Calculated properties

compound; symmetry; case; functional; remark; WF [eV]
PtSn2; P21/c; (010) surface plane, 13.1 Å thick; HSE06; -; 4.18
BaSr2Zn4; Immm; (100) surface plane, 4.4 Å thick; r2SCAN; -; 2.53
Sc4IrCu2Al; R-3m; (10-10) surface plane, 6.6 Å thick; r2SCAN; -; 3.50
FeCo5Zn2; I4/mmm; (100) surface plane, 5.9 Å thick; r2SCAN; -; 4.89
TaMoS4; Pc; sheet, 2 layers; r2SCAN+D3(BJ); -; 6.15
Mn2GaGe; I4mm; (110) surface plane, 5.7 Å thick; HSE03; -; 4.12
Ti4Pd4Zn; I4/mmm; (001) surface plane, 3.8 Å thick; r2SCAN; -; 3.92
Sc2Rh4ZnSn; R-3m; (10-10) surface, 5.1 Å film; HSE06; -; 3.85
delafossite AgAlO2; R-3m; (10-10) surface, 5.8 Å film; r2SCAN; -; 5.74
Ni3Cu2Ga; Cmmm; (100) surface plane, 5.5 Å thick; r2SCAN; -; 4.88
La2PdAl6; -; (10-10) surface slab, ≈10-Å-thick layer, indices in the ordered crystal's lattice basis; optB88-vdW; -; 2.82
La3AuAl3Si2; P-62m; (10-10) surface, 6.2 Å film; PBEsol; -; 2.59
RhNi4; I4/m; (110) surface plane, 7.9 Å thick; PBEsol; -; 4.57
MgSc2Fe; P4/mmm; (110) surface plane, 11.0 Å thick; LDA; -; 3.88
CeTiGe; P4/nmm; (100) surface plane, 6.0 Å thick; PBEsol; -; 3.39
In3Se2S2; C2/m; (110) surface plane, 3.7 Å thick; r2SCAN; -; 5.34
MoPtPd; Imm2; (110) surface plane, 11.2 Å thick; HISS; -; 5.22
Mn5Ge; -; (100) surface slab, ~7 Å thick; PBEsol; doubtful; 4.67
CoNiCu2; R-3m; (11-20) surface, 7.4 Å film; TM; -; 4.47
Zr3C; -; (11-20) surface slab, thickness ~8 Å, Ti replacing the outermost Zr atoms; HSE06; -; 3.35
TaRuCoGa; F-43m; (110) surface, 8.5 Å film; r2SCAN; doubtful; 4.55
SrZnIn2Sn; I4mm; (100) surface plane, 7.1 Å thick; HSE12s; -; 3.80
Co4NiCu; P3m1; (11-20) surface, 4.9 Å film; HSE06; doubtful: the run may have ended in a false, metastable or unconverged electronic or spin state; 4.40
Fe2CoB2; P4/mbm; (101) surface plane, 7.6 Å thick; BEEF-vdW; -; 4.83
NbNiSi2; P4/nmm; (100) surface plane, 7.1 Å thick; r2SCAN; -; 4.67
MgRhIn2; Cmcm; (001) surface plane, 8.4 Å thick; PBEsol; -; 3.82
GeAsSe; -; Te substituting for As in a sheet, 1 in 12; BEEF-vdW; doubtful; 4.21
MoIr2Co; I4/mmm; (100) surface, 5.7 Å film; r2SCAN; -; 4.96
V3Mo3Si2; R32; (10-10) surface plane, 3.9 Å thick; r2SCAN+D3(BJ); -; 4.15
IrPt8; I4/mmm; (110) surface plane, 11.7 Å thick; HISS; -; 5.83
CaMgAgGa; F-43m; (110) surface plane, 7.3 Å thick; HSEsol; -; 3.58
MnB; Cmcm; (100) surface, 7.3 Å film; SOGGA; -; 4.26